DFT results

YBC in No. 12 | r²SCAN | energy relative to competing phases: 25 meV atom⁻¹
La2Lu3Pd2Ag2 in No. 139 | r²SCAN | energy relative to competing phases: 26 meV atom⁻¹ | total density of states (TDOS) at EF: 0.78 per eV per atom
LiY3SiS7 in P63 | r²SCAN+rVV10 | energy relative to competing phases: -27 meV atom⁻¹
K2Na2BaSb2 in No. 166 | r²SCAN+rVV10 | energy relative to competing phases: 23 meV atom⁻¹
CsNa2As in Fm-3m | r²SCAN+rVV10 | energy relative to competing phases: 86 meV atom⁻¹
Ni2PdCd2Zn in No. 123 | r²SCAN | energy relative to competing phases: 59 meV atom⁻¹ | total density of states (TDOS) at EF: 0.42 per eV per atom
SrAuSi in No. 187 | r²SCAN | energy relative to competing phases: 20 meV atom⁻¹ | total density of states (TDOS) at EF: 0.50 per eV per atom
V4WO13 in No. 6 | r²SCAN | energy relative to competing phases: 28 meV atom⁻¹
MnGe3Se4 in No. 160 | r²SCAN+rVV10 | energy relative to competing phases: 64 meV atom⁻¹
MgGaGeN3 in No. 4 | HSE | energy relative to competing phases: 10 meV atom⁻¹
InGa2AlSb4 in Pmn21 | r²SCAN+rVV10 | energy relative to competing phases: 23 meV atom⁻¹ | cohesion energy: 3.15 eV/atom
NaLi4CuN2 in No. 71 | r²SCAN | energy relative to competing phases: 34 meV atom⁻¹